First-principles data

With r2SCAN+rVV10, we obtain for TlScSe4 (P4/nbm) a field gradient Vzz (Se) of 50.2 ×10²¹ V/m² and a field gradient's asymmetry (Se) of 0.12.